GdFe3(BO3)4 (R32)
functional: BLYP
enthalpy of formation: -2.21 eV/atom

K3Cr2P3S12 (P2_1/c, no. 14)
functional: HSEsol
remark: it relaxed far from the starting structure
enthalpy of formation: -0.88 eV/atom